Computed values

Ga2O3 (amorphous), Ga atom (bonded to 4 O; 3.80 Å from the defect) (the higher in coupling of 2 such) at interstitial H (charge +1; as a hydroxyl; nearest metals Ga at 2.4 Å, Ga at 2.4 Å, Ga at 2.5 Å, Ga at 2.5 Å and Ga at 2.6 Å); HSE06 on r2SCAN geometries (remark: such values missed their lab check; a learned potential made the glass); quadrupole coupling C_Q of ⁷¹Ga: 17.8 MHz
a-HfO2 with 6.7 OH/nm², reaction O-Hf(C5H5)(NMe2)2* + H2O → O-Hf(C5H5)(NMe2)(OH)* + HNMe2 (co-reactant's ligand exchange; following O-H* + HfCp(NMe2)3 → O-Hf(C5H5)(NMe2)2* + HNMe2; the grafted Hf is bonded to one O and one OH of the surface), lateral cell area of 1.19 nm²; ωB97M-V//r2SCAN+rVV10 (remark: not checked against measurements; one patch of a glass that a learned potential made); adsorption energy before reaction (negative if bound): -0.90 eV; reaction energy (from the separated reactants to the separated products): -0.86 eV; reaction energy (from the separated reactants to the adsorbed products, before desorption): -1.66 eV; desorption energy of the gaseous product: 0.80 eV
amorphous indium gallium zinc oxide with an atomic ratio of In:Ga:Zn = 2:3:1, O atom (bonded to 2 In and 2 Zn; 3.31 Å from the defect) at an O vacancy holding one H (charge -1; as H on metal; the missing O was bonded to 1 In, 1 Ga and 2 Zn; nearest metals Zn at 1.8 Å, Zn at 1.9 Å, Ga at 2.1 Å, In at 2.4 Å and In at 3.4 Å); HSE06 on r2SCAN geometries (remark: such values missed their lab check; a learned potential made the glass; metals trap two of the electrons, and in HSE06 such forms are almost never as stable as charge +1); quadrupole coupling C_Q of ¹⁷O: -1.67 MHz
4H-SiC, Cl substituting for C next to vanadium substituting for Si, 4H polytype, charge +1, spin 3/2, on the quasi-cubic site of C and the quasi-cubic site of Si, about Cs symmetry, nucleus: Cl with 3 Si at 2.24 to 2.55 Å and 1 V at 2.35 Å, part of the defect, 2.35 Å from the atom with the most spin; hybrid DFT (HSE06); quadrupole coupling eQVzz/h of ³⁵Cl: 15.6 MHz; field-gradient asymmetry η: 0.63; net spin on the atom (in its Voronoi cell): 0.055 electrons; net s spin on the atom (in its PAW sphere): 0.007 electrons; net p spin on the atom (in its PAW sphere): -0.006 electrons; net d spin on the atom (in its PAW sphere): 0.015 electrons
cubic Y2O3 [Ia-3], Ca on Y's site next to Si on Y's site, charge 0, C1 symmetry, local vibrational mode: the 4th highest of 4, mainly a stretch of O-Si; DFT (r2SCAN) (remark: its lab check passed, but had no case like this); harmonic wavenumber: 732 cm-1; harmonic wavenumber (³⁰Si in place of ²⁸Si at the defect's Si): 729 cm-1; harmonic wavenumber (¹⁸O in place of ¹⁶O at an O 1.69 Å from the defect's Si): 713 cm-1
Si3N4(0001) (β phase) covered by NH2 at 6.0 per nm² and NH at 6.0 per nm², etch step (*N)2(*NH)SiF + HF(g) + H2O(g) → (*N)(*NH)SiF2 + *NH + H2O(g) (HF breaking the Si-N back bond (to *N), with H2O as the proton's relay), A = 1.50 nm² per surface cell; ωB97M-V//r2SCAN+rVV10 (remark: r2SCAN+rVV10 missed its lab check on barriers; a barrierless path may exist; a higher saddle may lie on the way; the saddle covers only a later part of the step); activation barrier (from the adsorbed state): 1.26 eV; transition-state energy (relative to the separated reactants): 0.03 eV
hydroxylated α-cristobalite SiO2(101) (single silanols, 4.9 OH/nm²), reaction O-AlMe(OH)* + H2O → O-Al(OH)2* + CH4 (co-reactant's ligand exchange; following O-H* + AlMe3 → O-AlMe2* + CH4 and then O-AlMe2* + H2O → O-AlMe(OH)* + CH4; the grafted Al is bonded to one O and one OH of the surface), lateral cell size 1.63 nm²; transition-state theory on HSE06-D3(BJ)//r2SCAN+rVV10 with a ωB97M-V cluster correction (remark: r2SCAN+rVV10 missed its lab check on barriers); log10 of the rate of crossing the barrier in s⁻¹ (from the gas at 1 Torr, per free site, 200 °C): -2.9; log10 of the rate of crossing the barrier in s⁻¹ (from the gas at 1 Torr, per free site, 300 °C): -2.2; log10 of the rate of crossing the barrier in s⁻¹ (from the gas at 1 Torr, per free site, 400 °C): -1.6; log10 of the rate constant of crossing the barrier in s⁻¹ (from the adsorbed state, 100 °C): -6.0; log10 of the rate constant of crossing the barrier in s⁻¹ (from the adsorbed state, 200 °C): -2.1; log10 of the rate constant of crossing the barrier in s⁻¹ (from the adsorbed state, 300 °C): 0.5
In2O3 (amorphous), In atom (bonded to 5 O; 2.66 Å from the defect) at interstitial H (charge -1; as a hydroxyl; nearest metals In at 2.6 Å, In at 2.7 Å, In at 2.8 Å, In at 2.8 Å and In at 2.9 Å); DFT (r2SCAN) (remark: such values missed their lab check, which had only other elements; a learned potential made the glass; metals trap two of the electrons, and in HSE06 such forms are almost never as stable as charge +1; includes a lasting rearrangement of the glass; the sign means little, as η is near 1); quadrupole coupling C_Q of ¹¹⁵In: 333 MHz; field-gradient asymmetry η: 0.95
InGaZnO4 (amorphous), Zn atom (neighbours O at 1.96, 1.99, 2.12 and 2.43 Å; H at 1.62 Å; nearest metal Ga at 2.78 Å; 1.62 Å from the defect) at an O vacancy with one H 2.1 Å away (charge -1; as H on metal; the missing O was bonded to 1 Ga and 2 Zn; the metals nearest to the vacant site are Zn at 1.4 Å, Ga at 1.6 Å, Zn at 2.8 Å, Zn at 3.4 Å and Zn at 3.6 Å); r2SCAN ΔSCF (remark: not checked against measurements; a learned potential made the glass; metals trap two of the electrons, and in HSE06 such forms are almost never as stable as charge +1; without the cell's charged background, about 0.2 eV higher per unit of positive charge); core-level Zn 2p binding-energy shift (relative to its element's mean in the defect-free film): -0.42 eV
MoO2Cl2 adsorbed on Mo(321) with an Al precoverage of 5.4 nm⁻², lateral cell area: 1.11 nm²; rev-vdW-DF2 (remark: it may split as it lands); shortest bond from adsorbate Mo to surface Mo: 2.60 Å; shortest bond from adsorbate Mo to surface Al: 2.77 Å; shortest bond from adsorbate Cl to surface Mo: 2.49 Å; shortest bond from adsorbate O to surface Al: 1.83 Å; shortest bond from adsorbate O to surface Mo: 2.39 Å; longest Mo-Cl bond length within the adsorbate: 2.50 Å
α-AlF3(01-12) at its sixfold site, ligand transfer F* + SiHCl(CH3)2 → H* + SiFCl(CH3)2, which hands H to a top Al atom (originally bonded to 6 F), 1.92 nm² cell; transition-state theory on rev-vdW-DF2//r2SCAN+rVV10 (remark: r2SCAN+rVV10 missed its lab check on barriers; a higher saddle may lie on the way; a lower path may exist; the barrier may be largely the molecule's release from another site; the products lie above the transition state); log10 of the rate of crossing the barrier in s⁻¹ (from the gas at 1 Torr, per free site, 150 °C): -1.5; log10 of the rate of crossing the barrier in s⁻¹ (from the gas at 1 Torr, per free site, 250 °C): -1.4; log10 of the rate of crossing the barrier in s⁻¹ (from the gas at 1 Torr, per free site, 350 °C): -1.2; log10 of the rate constant of crossing the barrier in s⁻¹ (from the adsorbed state, 150 °C): 0.6; log10 of the rate constant of crossing the barrier in s⁻¹ (from the adsorbed state, 250 °C): 2.7; log10 of the rate constant of crossing the barrier in s⁻¹ (from the adsorbed state, 350 °C): 4.1
CH3CH2I* dissociation to CH3CHI* + H* on C2H5/Ru(0001) with 4.9 C2H5 species/nm², lateral cell area: 1.02 nm²; optB88-vdW//rev-vdW-DF2 (remark: the same calculation in rev-vdW-DF2 missed its lab check on clean surfaces' barriers; the layer has a lower arrangement that the search missed; the barrier may be too high, as the path starts above the reactants' lowest state; the layer rearranges into a higher form than its reference, and a lower one may exist; the search may have missed a lower arrangement of the layer; a reactant or product has no intact minimum); activation barrier from the adsorbed reactant: 1.48 eV; energy of the transition state relative to the gas-phase reactant: 0.58 eV